Calculated properties

formula  space group  case  functional  remark  result
amorphous SiO2/amorphous InGaZnO4 heterostructure  -  Si atom (bonded to 3 O at 1.58 to 1.69 Å and 1 Si at 2.39 Å; 1.4 Å from the defect's centre; 2.0 Å into the amorphous SiO2 from the interface) at an O vacancy (charge 0; 3.2 Å into the amorphous SiO2 from the interface) in a stack  hybrid DFT (HSE06)  one small model of the interface  intrinsic-atomic-orbital (IAO) charge of Si (ground state) 1.31 e
wurtzite aluminum nitride  P6_3mc  Ti incorporated on the Al sublattice, uncharged, spin moment 1 μ_B per defect, 1e20 defects per cm³, 300 K, single-mode relaxation time approximation  HSE06 (partly with r2SCAN force constants) + T-matrix and Boltzmann transport  the same calculation in r2SCAN missed its lab check; leaves out scattering by the defect's spin or reorientation  phonon frequency (below which 50% of the heat is carried) 4.1 THz; phonon mean free path (below which 50% of the heat is carried) 130 nm
monoclinic ZrO2  P21/c  Ga on Zr's site next to Hf on Zr's site, charge 0, spin 1/2, about C1 symmetry, nucleus: Zr with 7 O at 2.03 to 2.28 Å, 2.28 Å from the atom with the most spin  hybrid DFT (HSE06)  a lower, rearranged state exists; the isotropic part lacks core polarization  axial ⁹¹Zr hyperfine coupling b (A∥ = a + 2b) 0.62 MHz
clean (111)B surface of InAs with 2×2 reconstruction  -  neutral Al atom on In's site, cell cross-section 1.92 nm² parallel to the surface  RPBE//r2SCAN+rVV10  r2SCAN+rVV10 missed its lab check  segregation energy from the sixth atomic layer to the second atomic layer (negative if favourable) -0.09 eV; segregation energy from the sixth atomic layer to the fourth atomic layer (negative if favourable) 0.06 eV
hydroxylated hexagonal La2O3(0001) surface at a coverage of 10.0 OH nm⁻²  -  surface O atom (bonded to H and 3 La, and to Mo of the adsorbate; donating an H bond to Cl; 0.1 Å below the adsorbate-free surface's top heavy atom) beside intact adsorbed MoO2Cl2, 0.83 nm⁻² coverage  HSE06 ΔSCF on r2SCAN+rVV10 geometries  its lab check passed, but had no case like this; one of several forms of this termination; the surface is metastable, as it has a lower form; partly dissociated, with a bond stretched by over 18%; a bond of the surface opens; a little less sure, as it converged slowly  core-level O 1s binding energy (from the vacuum level of the adsorbate-free surface, calibrated to one measured line) 534.54 eV
a-In–Ga–Zn–O with cation ratio In:Ga:Zn = 3:2:1  -  O atom (bonded to 2 Ga and 1 Zn; 3.37 Å from the defect) at an O vacancy holding one H (charge -1; as H on metal; the missing O was bonded to 1 In, 2 Ga and 1 Zn; nearest metals Ga at 1.8 Å, In at 1.9 Å, Ga at 2.3 Å, Zn at 2.3 Å and Ga at 3.5 Å)  LAK on r2SCAN geometries  such values missed their lab check; a learned potential made the glass; metals trap two of the electrons, and in HSE06 such forms are almost never as stable as charge +1  quadrupole coupling C_Q of ¹⁷O 4.28 MHz
bare rutile-phase TiO2(110) slab  -  reaction Ti(acnac)2* + Hacnac(g) → Ti(acnac)3* + H* (on O) (acnac = 4-iminopent-2-en-2-olate) at a top Ti atom (originally bonded to 5 O), simulation cell with a 1.15 nm² cross-section parallel to the surface  ωB97M-V//r2SCAN+rVV10  not checked against measurements; a state may be metastable; crowded by its periodic images; sensitive to the slab's thickness  reaction energy of the ligand's uptake -0.87 eV
hafnium orthosilicate  I4_1/amd  Mn incorporated on the Hf sublattice, charge +1, spin 2, about Cs symmetry, nucleus: Si with 4 O at 1.57 to 1.66 Å, 3.52 Å from the atom with the most spin  hybrid DFT (HSE06)  the ground state is unsure; the isotropic part lacks core polarization  principal ²⁹Si hyperfine value (smallest in size) 6.86 MHz; principal ²⁹Si hyperfine value (middle in size) 7.41 MHz; principal ²⁹Si hyperfine value (largest in size) 7.79 MHz
amorphous HfO2/amorphous Al2O3 heterostructure  -  O vacancy (charge +2; 3.1 Å into the amorphous Al2O3 from the interface; nearest its centre are O at 1.2 Å, Al at 1.7 Å and Al at 1.9 Å) in a stack  PBEsol on HSE06 geometries  atoms' shifts narrowly missed their lab check; one small model of the interface; atoms move off their sites; the defect has rebonded away from its first site  initial-state O 1s binding-energy shift caused by the defect (one atom 1.2 Å from the defect's centre) 1.26 eV; initial-state Al 2p binding-energy shift caused by the defect (one atom 1.7 Å from the defect's centre) 1.20 eV; initial-state Al 2p binding-energy shift caused by the defect (one atom 1.9 Å from the defect's centre) 0.54 eV; initial-state O 1s binding-energy shift caused by the defect (mean over 2 atoms 2.4 Å from the defect's centre) 1.06 eV; initial-state O 1s binding-energy shift caused by the defect (one atom 2.5 Å from the defect's centre) 0.70 eV; initial-state Al 2p binding-energy shift caused by the defect (one atom 2.6 Å from the defect's centre) 1.20 eV
vacuum-separated HfO2 (100) slab containing 6 cation planes and constructed from the non-centrosymmetric orthorhombic structure (space group Pca2_1)  -  1×2 surface cell, polar axis c, bare, 2 Nd on the Hf sublattice and 1 O vacancy per 51 Å² cell, defects in the middle layers  r2SCAN+rVV10  not checked against measurements; the doped film is only metastable; the k-mesh can miss a band edge; 4f levels left out  ionisation energy (face with the higher vacuum level) 7.67 eV; ionisation energy (face with the lower vacuum level) 6.90 eV; electron affinity (face with the higher vacuum level) 4.41 eV; electron affinity (face with the lower vacuum level) 3.65 eV; theoretical band gap (counting any surface states) 3.2 eV
rhombohedral LaAlO3  R-3c  In on Al's site, in the growth that favours it most, with chemical potentials relative to the elements of -0.02 eV for In and -4.11 eV for Al  r2SCAN with HSE06 band edges  not checked against measurements  formation energy with Fermi level at valence band top (charge 0) 1.45 eV; formation energy with Fermi level in mid gap 1.45 eV
In-Ga-O in the amorphous phase (In:Ga at. ratio 1:1)  -  In atom (bonded to 6 O; to 5 O without the defect; 2.86 Å from the defect) at interstitial H (charge -1; as a hydroxyl; nearest metals Ga at 2.3 Å, Ga at 2.5 Å, In at 2.6 Å, Ga at 2.6 Å and In at 2.9 Å)  HSE06 on r2SCAN geometries  such values missed their lab check, which had only other elements; a learned potential made the glass; metals trap two of the electrons, and in HSE06 such forms are almost never as stable as charge +1; includes a lasting rearrangement of the glass; the sign means little, as η is near 1  quadrupole coupling C_Q of ¹¹⁵In 189 MHz
aqueous [Pd(C2H3O2)2(H2O)2] complex  -  square planar, singlet, ligand bound by 2 carboxyl O; ligand, in any protonation state: acetate  ωB97M-V/SMD//B3LYP-D4 with 12 explicit outer waters  -  total intrinsic atomic orbital charge on the outer waters -0.03 e
aqueous Si-Ge scission with OH⁻ as the etching species (Si(SiH3)2(OH)-GeH3 cluster for SiGe)  -  explicit solvation by 3 further H2O, 1 mol dm⁻³ etchant, by an associative mechanism  ωB97M-V/C-PCM//B3LYP-D4  this method missed its lab check; ωB97M-V's barriers for Ge and SiGe are far above those from measured etch rates  Gibbs energy barrier at 25 °C (largest rise from the reactants or any minimum reached first) 51.1 kJ/mol; log10 of the Eyring rate per bond in s⁻¹ (25 °C, 1 mol/L of etchant) 3.8
B4 zinc(II) oxide  -  interstitial Li, in the q = +1 charge state  PBEsol (partly with r2SCAN force constants) + T-matrix  not checked against measurements; the defect's scattering is probably a little low; a charged defect's resonance can depend on the cell's size  lowest resonant phonon-scattering frequency (sharp or broad, from the scattering phase shifts) 3.9 THz
reaction Al(dmap)* → Al* + dmap* on Al-terminated θ-CuAl2(001) precovered with 2.7 dmap per nm²  -  1.83 nm² cell, dmap: 1-dimethylamino-2-propoxide  harmonic transition-state theory on rev-vdW-DF2  this method missed its lab check on clean surfaces' barriers; the surface itself rearranges; the layer rearranges into a higher form than its reference, and a lower one may exist; the search may have missed a lower arrangement of the layer; only an estimate, as no saddle converged; may be too fast, as any rise to the separated fragments isn't counted  log10 of the forward rate constant in s⁻¹ (200 °C) 1.0; log10 of the forward rate constant in s⁻¹ (300 °C) 2.6; log10 of the forward rate constant in s⁻¹ (400 °C) 3.7
(100) HfF4  -  reaction Hf(tfac)2* + F* + Htfac(g) → Hf(tfac)3* + HF(g) (tfac = trifluoroacetylacetonate) at a top Hf atom (originally bonded to 6 F), simulation cell with a 1.52 nm² cross-section parallel to the surface  RPBE//r2SCAN+rVV10  not checked against measurements; a state may be metastable; crowded by its periodic images  reaction energy of the ligand's uptake 2.23 eV
amorphous In-Zn oxide (In:Zn = 1:5)  -  O atom (bonded to 1 In and 3 Zn; 2.98 Å from the defect) at an O vacancy holding two H (charge +2; as one H on metal and a hydroxyl; the missing O was bonded to 2 In and 2 Zn; nearest metals Zn at 1.9 Å, Zn at 1.9 Å, In at 2.6 Å, In at 2.9 Å and Zn at 3.3 Å)  HSE06 on r2SCAN geometries  such values missed their lab check; a learned potential made the glass  quadrupole coupling C_Q of ¹⁷O -3.91 MHz
4H-SiC (P63mc) with a substitutional Se concentration of 1.3×10²¹/cm³ (2.78% of C lattice sites)  -  dopants neutral and periodically repeated, site with 4 Si nearest neighbours (hexagonal), cell held at the undoped r2SCAN lattice, Wyckoff site symmetry m, SOC off  LAK on r2SCAN geometries  not checked against measurements; another form is close in energy, and other methods may prefer it  shift on doping of the lowest level into which the valence band edge splits -0.025 eV; spectral weight of the lowest level into which the valence band edge splits 47 %; shift on doping of the second-lowest level into which the valence band edge splits 0.047 eV; spectral weight of the second-lowest level into which the valence band edge splits 43 %
an extra Be atom in amorphous Ti47N33O20  -  relaxed from the largest voids, mean over sites  RPBE on r2SCAN geometries  the same calculation in r2SCAN missed its lab check; a learned potential made the glass; the glass settled further at some sites; single hops understate the barrier to diffusion  barrier of the easiest single hop 0.84 eV; solution energy at the easiest hop's saddle (against bulk Be) 0.84 eV
one Se atom on free-standing graphene with a trivacancy  -  -  rev-vdW-DF2 on r2SCAN+rVV10 geometries  r2SCAN+rVV10 missed the one such barrier measured; bonds of the sheet break open; partly strain, at r2SCAN+rVV10's lattice constant  energy relative to the free atom (at the transition state for passing through) -3.93 eV
Al(N(CH3)2)Cl adsorbed on Al-terminated D023-ZrAl3(110)  -  -  rev-vdW-DF2  -  net Bader charge on the adsorbate -0.63 e; work function change on adsorption (one adsorbate per 1.47 nm²) -0.01 eV; highest harmonic wavenumber of the adsorbate 2979 cm-1
cubic gallium(III) arsenide  -  interstitial Ti, charge +2, spin 1, about C3v symmetry, nucleus: Ga with 4 As at 2.44 to 2.46 Å, 6.21 Å from the atom with the most spin, mean of 3 alike  PBEsol on HSE06 geometries  -  net spin on the atom (in its Voronoi cell) 0.002 electrons
4H-silicon carbide  -  complex of interstitial C and interstitial C, 4H polytype, charge +1, Cs symmetry, local vibrational mode: the 4th highest of 4, mostly of atoms other than the defect's C and C, in a phonon gap  DFT (r2SCAN)  its lab check passed, but had no case like this  isotope shift of the harmonic wavenumber (¹³C in place of ¹²C at both of the defect's C) -2.5 cm-1; isotope shift of the harmonic wavenumber (¹³C in place of ¹²C at a C 1.43 Å from the defect's C) -11.0 cm-1
layered hexagonal (held flat) GaN with Sr on 12.5% of the cation sites and Zr on 12.5% of the cation sites  -  stress-free, one quasi-random Ga36Sr6Zr6N48 cell  HSE06 on r2SCAN+rVV10 geometries  not checked against measurements  highest filled level relative to the wurtzite phase's (aligned at the anions) -0.20 eV; lowest empty level relative to the wurtzite phase's (aligned at the anions) -0.07 eV
sliding vdW heterobilayer (top layer MgCl2, bottom layer PtSe2, 0° twist, initial stacking AbC AbC, final stacking AbC BcA)  -  atomic planes listed from the bottom, A/B/C for anions, layers strained to share one in-plane unit cell  HSE06-D3(BJ) on r2SCAN+rVV10 geometries  not checked against measurements  change in the electrostatic potential step (vacuum above minus below) -56.8 mV; switchable 2D polarization (half the magnitude of the change in the vertical dipole per area) 0.251 pC/m
a-Y2Si2O7  -  one H2 molecule, at one cell's bottleneck, in a ring of 3 Y, 1 Si and 4 O atoms, centred 1.6 Å from the nearest atom of the undisturbed glass, closest contact H to O 1.75 Å  transition-state theory on r2SCAN+rVV10  not checked against measurements; a learned potential made the glass; a lower path may be missing; uncertain by an order of magnitude or more; a real film may be far more permeable  log10 of the permeability in mol/(m s Pa) (that cell's, dilute gas, 25 °C) -39.5; log10 of the permeability in mol/(m s Pa) (that cell's, dilute gas, 200 °C) -29.9; log10 of the permeability in mol/(m s Pa) (that cell's, dilute gas, 400 °C) -25.0; log10 of the permeability in mol/(m s Pa) (that cell's, dilute gas, 900 °C) -20.1
2H-tungsten diselenide  P6_3/mmc  complex of the W vacancy and interstitial H, 2H polytype, at the measured lattice, charge -2, Cs but nearly C2v symmetry, local vibrational mode: the 3rd highest of 3, a bend or wag of H across its bonds to W and W  hybrid DFT (HSE06)  -  harmonic wavenumber 820 cm-1
vacant N site near the boundary between Al2SiO5 and GaN(0001)  -  Al2SiO5/GaN interface 1, gallium-polar (0001) orientation of the GaN, 1.5 Å into the GaN  hybrid DFT (HSE06)  one site in one model; the defect moves or rebonds away from this site; includes a wider rearrangement of the stack; this method missed its lab check  transition level above valence band of GaN (+3/+1) 2.38 eV
wurtzite ZnO with 8.33% Na on the cation sublattice compensated by V_O on 4.17% of O sites  -  fully relaxed Zn44Na4O46 supercell, one special quasi-random structure  DFT (r2SCAN)  not checked against measurements  longitudinal sound speed along c at open circuit 6.02 km/s
tetragonal rutile stannic oxide  -  complex of Zn incorporated on the Sn sublattice and the O vacancy, charge +1, spin 1/2, about Cs symmetry, nucleus: Sn with 5 O at 1.95 to 2.04 Å, 3.93 Å from the atom with the most spin  r2SCAN on HSE06 geometries  -  net spin on the atom (in its Voronoi cell) 0.000 electrons
gaseous SnMe3(CF3)  -  name: trimethyl(trifluoromethyl)tin  binary-encounter-Bethe (BEB) theory on G0W0 levels//ωB97X-D3(BJ)  not checked against measurements  electron energy at the peak of the ionization cross section 82 eV